Computed values

Formula  Space group  Case  Method  Remark  Result
Cr1 Fe5 Ir2 N2  I4/mmm, tetragonal  -  PET-OMat-S (machine-learned potential)  -  Voigt–Reuss–Hill shear modulus 73.18 GPa; aggregate Young's modulus Y (VRH) 176.4 GPa; highest zone-center phonon frequency of the computed cell 608.9 cm-1; Poisson's ratio (Voigt–Reuss–Hill average) 0.206; longitudinal acoustic velocity (polycrystalline average) 4.211 km s⁻¹; transverse elastic wave velocity in the polycrystal 2.563 km s⁻¹
MgMoPt6  P4/mmm  -  EAM (force field)  without LO-TO splitting  maximum zone-center phonon frequency (no LO-TO splitting) 361 cm-1
ordered In₀.₂₅Al₀.₇₅P₀.₇₅As₀.₂₅  P3m1, trigonal  -  DFT-PBEsol  -  average volume per atom 22 Å3/atom
In6AlAsSb6  Imm2  -  HISS  -  electron band mass 0.05 m_e
In3GaN4  I-42m  -  B3LYP  -  calculated E_g 1.3 eV
As2 Pd2 Y1  P3̄m1, trigonal  using the YCu₂As₂ cell parameters  DFT-PBEsol  -  ρλ along the c-axis 11.14 10⁻¹⁶ Ω m²
F6 K2 Pb1 Zn1  Fm3̄m, cubic  -  DFT-PBEsol  without LO-TO splitting  maximum zone-center phonon frequency (no LO-TO splitting) 490 cm-1
Sn2TaSe4Te2  C2/m  -  HSE06+D3(BJ)  -  formation energy per atom -0.4 eV/atom
Pb1 Sr4 Te5  I4/mmm, tetragonal  -  DFT-PBEsol  -  Debye temperature from elastic wave velocities 198.4 K
KTlS  P21/m  -  DFT-PBEsol  -  average volume per atom 31 Å3/atom
B4P2AsSb  R3m  at 3 GPa  optB88-vdW  -  calculated direct band gap 1.722 eV
CaHgBr2  R-3m  -  DFT-r2SCAN  -  calculated E_g 3.7 eV